At the GGA-PBEsol level, RuMo₅Nb₆(001) (#71) (6.8 Å thick film) shows a density of electronic states g(E) within roughly 0.2 eV on either side of the Fermi level of 1.249 states/eV per atom.
According to r2SCAN meta-GGA, Mg incorporated on the Sc sublattice in FeMn₃Sc₂ (#194) (1 out of 12) (remark: doubtful) has a density of electronic states g(E) within roughly 0.4 eV on either side of the Fermi level of 0.886 states/eV per atom, a near-E_F spin polarization of 1.68 %, a net magnetic moment of the simulation cell (spin only) of 7.59 μ_B and a largest on-site spin moment of 2.468 μ_B.
At the MS-PBEl level, MnZnCr3AlSe8 (R3m) shows a largest on-site spin moment of 4.351 μ_B.
At the HSE06 hybrid DFT level, a neutral H interstitial in Sc6IrO12 (R-3) (38-atom cell) shows a displacement d_max of the most displaced host atom of 0.388 Å.
At the optB86b-vdW level, a neutral vacant Hf site (site 2 of 2) in SnHfO₄ (#47) (24-atom host supercell) shows a net magnetic moment of the simulation cell (spin only) of 4 μ_B and a largest on-site spin moment of 0.709 μ_B.
According to r2SCAN meta-GGA, Nb substituting for Ti in TiCo2Al2 (I4/mmm) (1 in 5) has a density of electronic states g(E) within roughly 0.4 eV on either side of the Fermi level of 0.745 states/eV per atom, a near-E_F spin polarization of -41.93 %, a net magnetic moment of the simulation cell (spin only) of 16.74 μ_B and a largest on-site spin moment of 1.621 μ_B.
At the r2SCAN meta-GGA level, Ga₂AuPdCa(100) (#129) (6.3 Å thick film) (remark: doubtful) shows a density of electronic states g(E) within roughly 0.2 eV on either side of the Fermi level of 0.426 states/eV per atom.
At the r2SCAN meta-GGA level, Cu₂PdPt(110) (#225) (10.5 Å thick film) shows a density of electronic states g(E) within roughly 0.2 eV on either side of the Fermi level of 1.240 states/eV per atom.
At the PBEsol+SOC level, GdAlO3 perovskite (Pnma) shows a total magnetic moment per atom of 1.39 μ_B/atom.
According to r2SCAN+SOC, Hf₄C₂AsSe (#187) has a theoretical band gap E_g of 0.00 eV.
At the r2SCAN meta-GGA level, CuTiZr(100) (#129) (6.1 Å thick film) shows a theoretical band gap E_g of 0.00 eV.
According to vdW-DF, CrRb₃F₆ (#225) has a largest on-site spin moment of 2.724 μ_B.